{"formula": "Cd2HgZn3Te6", "sg": "P3m1, no. 156", "xc": "MACE-MPA-0+D3(BJ) (machine-learned potential)", "bulk modulus [GPa]": 45}
{"formula": "CaScPt2Al", "sg": "I-4m2", "xc": "PBEsol", "bulk modulus [GPa]": 104}
{"formula": "NbPt2Al", "sg": "P4/mmm, no. 123", "xc": "PBEsol", "bulk modulus [GPa]": 229}
{"formula": "ZrIr2Cu", "sg": "P4/mmm, no. 123", "xc": "HSE06", "bulk modulus [GPa]": 234}